With r2SCAN+rVV10, we obtain for a Co atom (bonded to 7 C, and to Zr of the surface) of intact adsorbed CoCp(CO)2 on clean monoclinic ZrO₂(1̄11) surface (surface coverage 0.75 nm⁻²) a minimum bond distance r_min(Co–C) of 1.66 Å, a longest Co-C bond distance of 2.11 Å, a d(Co–Zr_surf) of 3.34 Å and a height z (z = 0 at the top heavy atom of the adsorbate-free surface) of 1.9 Å.